DFT results

## SnSiC2 (space group P3m1)
GGA-PBE results
theoretical direct band gap: 1.881 eV

## GaBPAs (space group R3m), neutral P interstitial, 28-atom cell, from the pure elements
LDA results
remark: doubtful: it includes the strain energy of another functional's geometry
defect formation energy: 1.1 eV

## SnGeO4 (space group P21/c), (001) surface, 9.8 Å film
HSE06@PBE results
theoretical VBM–CBM gap: 2.3 eV

## alpha′-Ag₃In, Cd_In center, 1/8 substitution
GGA-PBEsol results
substitution energy: -0.1 eV

## Nb₂RuWO₈ (space group P1̄)
MACE-MPA-0 (machine-learned potential) results
G_VRH: 75.60 GPa
polycrystalline Young's modulus (Hill): 204.6 GPa
frequency of the highest optical mode at Γ in the computed cell: 597.3 cm⁻¹
Poisson's ratio (Voigt–Reuss–Hill average): 0.353
polycrystalline P-wave velocity: 6.635 km/s
transverse elastic wave velocity in the polycrystal: 3.164 km/s

## SrCaZr₂Al₈ (space group R3m), Ti_Zr center (next to 12 Al, 1 Ca and 3 Zr), 1/8 substitution
GGA-PBEsol results
lattice parameter along the a axis: 5.430 angstrom
unit-cell parameter c: 27.12 angstrom
mean distance between the dopant and its 16 nearest neighbours: 3.163 angstrom
volumetric strain based on volume per atom: -0.487 %

## HfSSe (space group P2/m), two-dimensional crystal, 4-layer slab
PBE+D3(BJ) results
energy of cleavage: 0.4 J m⁻²

## ZrTiC₂ (space group R3̄m), Na_Zr center, 1/7 substitution
GGA-PBE results
substitution energy: 6.9 eV